DFT results

crystal	system	functional	remark	result
oxygen vacancy near the a-Al2O3/a-In3GaZn2O8 interface	d = 5.2 Å from interface 1 into a-Al2O3, local coordination 4 × Al	r²SCAN	one site in one model; shallow levels aren't counted; a nearby site is lower; a lower state of another sort isn't counted; a lower structure may be missing	thermodynamically stable charge state for all Fermi levels in the gap of amorphous In3GaZn2O8 2 e
tetragonal P42/nmc phase of Hf0.5Zr0.5O2 with Al (6.25% of cation sites) and Ge (3.12% of cation sites), charge-balanced by vacancies on 1.56% of the O sublattice	no applied stress, one SQS realization with cell contents Zr15Hf14Al2GeO63	r2SCAN+rVV10	not checked against measurements; the tetragonal cell is distorted, and is tetragonal only on average	orientationally averaged ε∞ 4.75
graphite(0001) surface	one impact of a neutral 14 eV Ar atom, 45° off normal, 0 K slab, initial line of flight 2.00 and 1.01 Å from two C atoms of the top layer, depth z positive into the slab from the outermost host atom	r2SCAN molecular dynamics	one trajectory, not a mean	projectile depth at 1.3 fs -3.45 Å; projectile depth at 9.2 fs -2.99 Å; projectile depth at 17.2 fs -2.54 Å; projectile depth at 25.3 fs -2.10 Å; projectile depth at 34.4 fs -1.74 Å; projectile depth at 38.6 fs -1.65 Å
wurtzite cadmium sulfide	substitutional W on the Cd site	HSE	-	ZPL energy for hole capture by the +1 charge state 1.78 eV; reorganization energy for hole capture by the q = +1 defect 0.48 eV; average phonon energy for hole capture in charge state +1 35 meV; lower-bound estimate of the Huang–Rhys parameter S for hole trapping in charge state +1 13.7; classical barrier height Eb for nonradiative h⁺ capture at q = +1 0.89 eV; PL peak position for radiative hole capture by the +1 charge state 1.30 eV